low-cristobalite SiO<sub>2</sub>(101) (single-silanol coverage: 4.9 nm⁻²), band of the symmetric C-H stretch of CH3 bonded to Hf (one mode per cell) at the reacting site after the step O-H* + Hf(MeCp)2Me(OMe) → O-Hf(MeCp)2Me* + MeOH, 1.6 nm² surface cell by r2SCAN+rVV10 (remark: not checked against measurements; the product may have lower forms) → IR intensity per cell with the field normal to the surface 3.8 km/mol